We ran r2SCAN meta-GGA on tetragonal TiMnSb [P4/nmm] and found that its density of states within about 0.2 eV of the Fermi energy is 0.455 states/eV per atom.

We ran PET-OMAD-S (machine-learned potential) on orthorhombic ordered Cs0.5K0.25Rb0.25Mg0.5Cd0.5Sb [Fmm2] (under uniaxial strain of -1.2% in the [100] direction) and found that its strain energy is 0.577 meV/atom and its uniaxial normal stress (compression negative) is -0.461 GPa.

When Mg2AlNbO6 [Fm-3m] is calculated with GGA-PBEsol, the ΔEf is -2.52 eV/atom.

When orthorhombic TaNbO5 [Immm] is calculated with SCAN, the calculated minimum direct band gap is 2.459 eV.

When tetragonal Ti2RuNi2Ag5 [P4/mmm] is calculated with HSE06 hybrid DFT (remark: doubtful: it includes the strain energy of another functional's geometry), the ΔEf is 0.23 eV/atom.

We ran GGA-PBEsol on monoclinic Pb5HgS6 [C2/m] (biaxial ε∥ = +1.6%, (001) plane) and found that its volume is 25.1 A^3/atom.

We ran r²SCAN+rVV10 on orthorhombic FeCoB2 [Imma] and found that its density of states within about 0.2 eV of the Fermi energy is 0.399 states/eV per atom, its spin polarization ratio near the Fermi energy is -43.17 % and its maximum local spin moment is 1.685 Bohr magnetons.

We ran MACE-MPA-0 (machine-learned potential) on rhombohedral KScSSe [R3m] and found that its ΔEf is -1.69 eV/atom.

We ran MACE-MPA-0 (machine-learned potential) on hexagonal Mn6Bi2P [P-62m] and found that its elastic stiffness coefficient c44 is 54.89 GPa, its Poisson's ratio (Voigt–Reuss–Hill average) is 0.251, its polycrystalline longitudinal sound velocity is 3.889 km s⁻¹, its shear sound speed (polycrystalline) is 2.242 km s⁻¹ and its θD from the mean sound velocity is 295.7 K.

We ran GGA-PBEsol on monoclinic Hf2TiPd2Ni2Bi4 [Pm] (at a pressure of 8 GPa) and found that its volume is 18.8 A^3/atom.

When orthorhombic Au4AgGa [Cmmm] (using the Au4CuGa cell parameters) is calculated with r²SCAN+rVV10, the density of states within about 0.2 eV of the Fermi energy is 0.296 states/eV per atom.

We ran GGA-PBEsol on tetragonal Ba4SbTe2F [I4/mmm] (remark: doubtful: the gap is so narrow that the bands may be inverted) and found that its hole effective mass mh* harmonically averaged over directions is 0.250 m₀.